PBE0-D3(BJ)/SMD//B3LYP-D4 with no outer waters predicts that the aqueous conversion of [Co(NH3)(H2O)5]³⁺ (octahedral, singlet) to [Co(NH3)(H2O)5]³⁺ (octahedral, quintet) (remark: not checked against measurements) has a standard Gibbs energy change at 25 °C of 23.1 kJ/mol.

r2SCAN ΔSCF on r2SCAN+rVV10 geometries predicts that a surface Si atom (bonded to H and 3 Si; level with the surface's top heavy atom; one of 8 alike) of Si(100)-(2×1):H with H–Si–Si–H dimers has a core-level Si 2p3/2 binding energy (from the vacuum level, calibrated to one measured line) of 104.12 eV, a core-level Si 2p3/2 binding-energy shift (relative to the substrate's own line) of 0.27 eV, an initial-state part of the Si 2p3/2 shift (relative to the substrate's own line) of 0.00 eV and a final-state (screening) part of the Si 2p3/2 shift (relative to the substrate's own line) of 0.27 eV.